| Crystal | Symmetry | Case | Method | Remark | E_f [eV] |
|---|---|---|---|---|---|
| rhombohedral Ge1 La2 Mg1 O6 | R-3, rhombohedral | neutral La monovacancy (V_La), 30-atom cell, from the pure elements | SCAN+rVV10 | doubtful: it includes the strain energy of another functional's geometry | 13.8 |
| LaRhIn | P31m | neutral In vacancy, 27-atom cell, from the pure elements | r²SCAN | - | 1.9 |
| TiTaCo3Cu | R3m | neutral Ti vacancy, 24-atom cell, from the pure elements | r2SCAN+rVV10 | - | 1.7 |
| orthorhombic Ge3 Si2 Sn1 | Pmm2, orthorhombic | neutral antisite Ge on the Sn sublattice (Ge_Sn) (site 1 of 2), 24-atom cell, from the pure elements | AM05 | doubtful: it includes the strain energy of another functional's geometry | -0.2 |
| monoclinic Co7 Cu1 Nb3 Ti1 | Cm, monoclinic | neutral Co monovacancy (V_Co) (next to 6 Co), 36-atom cell, from the pure elements | PET-OMat-S (machine-learned potential) | - | 2.1 |
| cubic Mo1 W3 | Fm-3m, cubic | neutral antisite Mo on the W sublattice (Mo_W) (next to 4 Mo and 4 W), 32-atom cell, Mo-rich | r²SCAN | - | 0.0 |
| monoclinic Pd2 Pt1 Ru3 Si3 | Pm, monoclinic | neutral antisite Ru on the Si sublattice (Ru_Si) (site 3 of 3), 36-atom cell, from the pure elements | OFR2 | doubtful: it includes the strain energy of another functional's geometry | 2.9 |
| hexagonal Sb2 Sc3 Te1 | P63/mmc, hexagonal | neutral antisite Te on the Sc sublattice (Te_Sc) (next to 6 Sb), 48-atom cell, from the pure elements | HSE06 | doubtful: it includes the strain energy of another functional's geometry | 5.3 |
| trigonal Ga5 In3 S2 Se6 | P3m1, trigonal | neutral antisite Ga on the In sublattice (Ga_In) (site 3 of 3), 48-atom cell, from the pure elements | rVV10 | - | -0.3 |
| Hf4ZrTiN6 | P3 | neutral Hf vacancy (site 1 of 2), 36-atom cell, from the pure elements | PBEsol | - | 4.0 |
| Ga5 In1 Se5 Te1 | - | neutral antisite In on the Ga sublattice (In_Ga) (site 1 of 5) in a sheet, 36-atom cell, from the pure elements | SOGGA | doubtful: it includes the strain energy of another functional's geometry | 0.3 |
| CaPdSeO6 | P312 | neutral O vacancy, 27-atom cell, from the pure elements | HSE06 | - | 2.0 |
| orthorhombic Al4 Cu1 Ru3 | Pmmm, orthorhombic | neutral Ru monovacancy (V_Ru) (14-fold site), 32-atom cell, from the pure elements | HSE06 | doubtful: it includes the strain energy of another functional's geometry | 2.5 |
| tetragonal Cu3 In2 Pd1 Zr2 | P-4m2, tetragonal | neutral antisite Zr on the In sublattice (Zr_In), 32-atom cell, from the pure elements | PET-OMat-S (machine-learned potential) | - | 0.9 |
| triclinic Al4 Au8 Y1 | P-1, triclinic | neutral antisite Y on the Au sublattice (Y_Au) (next to 4 Al, 5 Au and 1 Y), 26-atom cell, from the pure elements | r2SCAN+SOC | doubtful: it includes the strain energy of another functional's geometry | -1.7 |
| monoclinic Al1 Ga3 In4 P8 | Pm, monoclinic | neutral antisite In on the Ga sublattice (In_Ga) (site 2 of 3), 32-atom cell, from the pure elements | r²SCAN | - | 0.3 |
| orthorhombic Mo7 N4 W1 | Pmm2, orthorhombic | neutral Mo monovacancy (V_Mo) (site 6 of 7), 24-atom cell, from the pure elements | SevenNet-l3i5 (machine-learned potential) | - | 1.2 |
| Ga5Al2P7 | R3m | neutral Li interstitial, 42-atom cell, from the pure elements | BEEF-vdW | doubtful: it includes the strain energy of another functional's geometry | 0.9 |
| hexagonal B2 Ge1 Nb4 Sn1 | P-6m2, hexagonal | neutral interstitial O atom (O_i), 32-atom cell, from the pure elements | r²SCAN | - | -1.5 |
| tetragonal Bi2 Br1 O4 Yb1 | P4/mmm, tetragonal | neutral interstitial Br (Br_i), 32-atom cell, from the pure elements | PBEsol | doubtful: the result may have an error that comes from the set-up or the analysis | 2.4 |
| rhombohedral Ga1 Ge3 Te4 Y8 | R-3m, rhombohedral | neutral antisite Te on the Y sublattice (Te_Y) (next to 3 Ge and 3 Te), 32-atom cell, from the pure elements | PET-OMAD-S (machine-learned potential) | - | 2.7 |
| trigonal Mg1 Pb1 S3 Sn1 | P3m1, trigonal | neutral Pb monovacancy (V_Pb), 24-atom cell, from the pure elements | PBEsol | - | 1.0 |
| rhombohedral Mg1 Se5 Te2 Zn6 | R3m, rhombohedral | neutral Zn monovacancy (V_Zn) (site 2 of 6), 42-atom cell, from the pure elements | PBEsol | - | 1.6 |
| CaYPt4In2 | P-6m2 | neutral In-on-Y antisite, 32-atom cell, from the pure elements | MS1 | doubtful: it includes the strain energy of another functional's geometry | 2.5 |
| In5Se8 | I-4m2 | neutral Se vacancy (3-fold site), 26-atom cell, Se-rich | HSE06 | doubtful: it includes the strain energy of another functional's geometry | -1.2 |
| monoclinic Ba3 Bi4 Li4 | C2/m, monoclinic | neutral Bi monovacancy (V_Bi) (6-fold site), 33-atom cell, from the pure elements | r²SCAN | - | 2.8 |
| rhombohedral Hf1 O3 Sr1 | R-3, rhombohedral | neutral O monovacancy (V_O), 30-atom cell, from the pure elements | r²SCAN | - | 7.0 |
| WPt5 | R32 | neutral W vacancy, 24-atom cell, W-rich | HSE06 | doubtful: it includes the strain energy of another functional's geometry | 2.3 |
| orthorhombic Ge1 K1 Rb1 Zn1 | Amm2, orthorhombic | neutral interstitial K (K_i), 32-atom cell, from the pure elements | AM05 | doubtful: it includes the strain energy of another functional's geometry | 1.4 |
| hexagonal Mn1 Mo1 P2 | P63/mmc, hexagonal | neutral P monovacancy (V_P), 32-atom cell, from the pure elements | PBEsol | - | 3.2 |
| tetragonal Hf5 Zn1 | P4/mmm, tetragonal | neutral interstitial Hf (Hf_i), 24-atom cell, Zn-rich | HSE06 | doubtful: it includes the strain energy of another functional's geometry | 5.2 |
| cubic Cu4 Mg1 Pt1 | F-43m, cubic | neutral Cu monovacancy (V_Cu), 24-atom cell, from the pure elements | BEEF-vdW | - | 0.7 |